Simulation summary

formula	space group	method	remark	bulk modulus divided by modulus of rigidity	speed of sound (longitudinal) [km/s]	shear wave velocity [km/s]	v_m [km/s]	θ_D [K]	minimum phonon thermal conductivity [W/m-K]
PdPtGe	P6̄2m	r2SCAN	metallic, and in good metals electrons carry most of the heat	4.14	4.29	1.83	2.07	248	0.72
CdAu₂F₈	P4/mcc	r2SCAN	-	1.36	2.86	1.75	1.93	230	0.57
KVO₂(SeO₄)·H₂O	P2₁/c	r2SCAN	-	2.00	4.50	2.46	2.75	353	0.98
Ta₄Al₅	I4/mmm	r2SCAN	metallic, and in good metals electrons carry most of the heat	1.79	5.34	3.02	3.36	394	0.98
La₃Mg₃Ir₂Pd	P6̄2m	r2SCAN	metallic, and in good metals electrons carry most of the heat	2.72	3.80	1.89	2.12	222	0.52
CaMnTi(PO₄)₃	Cc	r2SCAN+U	-	2.97	7.68	3.70	4.16	529	1.5
Ta₄MoFe	P4/mmm	r2SCAN	metallic, and in good metals electrons carry most of the heat	2.58	4.73	2.39	2.68	314	0.82
Li6ZnO4	P42/nmc	r2SCAN	-	1.44	7.90	4.74	5.25	756	2.3